Calculated properties

compound & space group & theory & net spin magnetization [T] & expt. \\
\hline
cubic Fe₂MnAl & F4̄3m, cubic & r2SCAN + SOC & 1.87 & Fe2MnAl (L21): saturation moment per atom = 0.395 μB (spontaneous magnetisation at 4.2 or 5 K) \\
cubic HfZrFeIr & F4̄3m, cubic & r2SCAN + SOC & 0.17 & - \\